HSE06 ΔSCF on r²SCAN+rVV10 geometries gives a surface Y atom (bonded to 5 O, and to 2 C of the adsorbate; 1.6 Å below the adsorbate-free surface's top heavy atom) beside the adsorbed product of the step OH* + aniline → NHPh* + H2O on bixbyite-phase Y₂O₃(111) after hydroxylation, with 3.1 OH/nm² in bridging positions (coverage 0.52 per nm²) (remark: its lab check passed, but had no case like this; its calibration, in a metal, may not carry over; the product may have lower forms; less sure for a transition metal in a compound) a core-level Y 3d5/2 binding energy (from the vacuum level of the adsorbate-free surface, calibrated to one measured line) of 160.23 eV.